DFT results

crystal & case & theory & remark & lower limit of the transition-state imaginary vibrational frequency [cm-1] \\
\hline
amorphous SiO$_{2}$ with a free OH density of 1.4 nm⁻² & etch step (*O)3SiF + HCl(g) → (*O)2SiClF + *OH (HCl breaking the Si-O back bond), at the Si that starts bonded to F at 1.58, O at 1.62, O at 1.64 and O at 1.66 Å, whose 1.66 Å bond breaks, 1.45 nm² cell & r2SCAN+rVV10 & one patch of a glass that a learned potential made; one site of one small amorphous model; the surface is metastable, as it has a lower form; so low a frequency is only rough & 168 \\
a-Si$_{3}$N$_{4}$ surface model with 4.3 NH$_{2}$ sites and 4.3 NH sites per nm² & etch step (*N)3SiF + HF(g) → (*N)2SiF2 + *NH (HF breaking the Si-N back bond, with a neighbouring group of the surface as the proton's relay), at the Si that starts bonded to F at 1.61, N at 1.74, N at 1.74 and N at 1.75 Å, whose 1.74 Å bond breaks, 1.16 nm² cell & r2SCAN+rVV10 & one patch of a glass that a learned potential made; one site of one small amorphous model; the saddle covers only a later part of the step; the surface is metastable, as it has a lower form & 1478 \\
Cl/Si(100)-(2×1) with Cl-Si-Si-Cl dimers & etch step (*Si)2(*SiCl)SiCl + NH3(g) → (*Si)2(*SiCl)Si(NH2) + HCl(g) (NH3 replacing Cl), 1.18 nm² cell & r2SCAN+rVV10 & the saddle covers only a later part of the step; so low a frequency is only rough & 63 \\